Calculated properties

| Crystal | Symmetry | Case | Method | Total DOS at the Fermi energy [states/eV per atom] | Average Fermi velocity [10⁵ m/s] |
|---|---|---|---|---|---|
| Ta2MoGa | Fm-3m | on the lattice of Ta2MoLi | PBE | 1.322 | 2.803 |